Simulation summary

HgMg3Se3Te [P3m1], ε_biax = +2.4% in the (11-20) plane / PET-OMat-S+D3(BJ) (machine-learned potential) (remark: without LO-TO splitting) / highest optical phonon frequency at Γ 288 cm-1
Cu2Se4ZnZr [I-4] / DFT-PBEsol (remark: without LO-TO splitting) / highest optical phonon frequency at Γ 261 cm-1